Computed values

Crystal; Symmetry; Functional; Result
ZnGa4Sn; C2/m; r²SCAN; "smallest gallium–gallium separation d_min 2.55 Å; nearest-neighbour Zn–Ga distance 2.61 Å; nearest-neighbour Ga–Sn distance 2.89 Å"
CuAlCOCl4; P-1; r²SCAN+rVV10; "nearest-neighbour C–O distance 1.13 Å; nearest-neighbour Cu–C distance 1.80 Å; nearest-neighbour Al–Cl distance 2.10 Å"
ScNi8In3; P3m1; r²SCAN; "smallest nickel–nickel separation d_min 2.41 Å; nearest-neighbour Ni–In distance 2.80 Å; nearest-neighbour Sc–Ni distance 2.82 Å"
Mg2MnPt9; P4/mmm; r²SCAN; "nearest-neighbour Mn–Pt distance 2.76 Å; smallest platinum–platinum separation d_min 2.76 Å; nearest-neighbour Mg–Pt distance 2.77 Å"
LiMn2SbO6; R3; r²SCAN+U; "nearest-neighbour Mn–O distance 1.91 Å; nearest-neighbour Sb–O distance 1.97 Å; nearest-neighbour Li–O distance 2.05 Å"
LaPtGe; I41md; r²SCAN; "nearest-neighbour Pt–Ge distance 2.49 Å; nearest-neighbour La–Ge distance 3.27 Å"
CaMg2; I4/mmm; r²SCAN; "smallest magnesium–magnesium separation d_min 3.09 Å; nearest-neighbour Ca–Mg distance 3.46 Å"
Rb3Pu(PO4)2; C2/m; r²SCAN; "nearest-neighbour P–O distance 1.52 Å; nearest-neighbour Pu–O distance 2.35 Å; nearest-neighbour Rb–O distance 2.76 Å"
Cs2Ba2USe6; C2/m; r²SCAN+rVV10; "nearest-neighbour U–Se distance 2.70 Å; nearest-neighbour Ba–Se distance 3.23 Å; nearest-neighbour Cs–Se distance 3.59 Å"
ordered Sr0.75Ca0.25Ir2; R3m; r²SCAN; "smallest iridium–iridium separation d_min 2.68 Å; nearest-neighbour Ca–Ir distance 3.14 Å; nearest-neighbour Sr–Ir distance 3.14 Å"
Cu13As2; P-1; r²SCAN; "nearest-neighbour Cu–As distance 2.45 Å; smallest copper–copper separation d_min 2.48 Å"
Y2Co3Al14; P63/mmc; r²SCAN; "nearest-neighbour Co–Al distance 2.52 Å; smallest aluminum–aluminum separation d_min 2.54 Å; nearest-neighbour Y–Al distance 3.02 Å"